Al2CePt2 in P4/nmm, No. 129 by DFT-r2SCAN → average volume per atom 19 A^3/atom
MnMoP2 in P6_3/mmc, No. 194 by DFT-r2SCAN → average volume per atom 14 A^3/atom
Ba3NaO9Pu2 in Cm, No. 8 by DFT-r2SCAN → average volume per atom 16 A^3/atom
Mg4Rh in Pbam, No. 55 by DFT-r2SCAN → average volume per atom 20 A^3/atom